First-principles data

formula	case	functional	remark	¹⁷O QCC (C_Q) [MHz]
amorphous InGaZnO$_4$ with a low mass density of 4.75 g cm⁻³	O atom (bonded to 1 In, 1 Ga and 2 Zn; 3.85 Å from the defect) at interstitial H (charge +1; as a hydroxyl; nearest metals Ga at 2.4 Å, In at 2.7 Å, Zn at 2.9 Å, In at 2.9 Å and Zn at 3.2 Å)	HSE06 on r2SCAN geometries	such values missed their lab check; a learned potential made the glass	2.92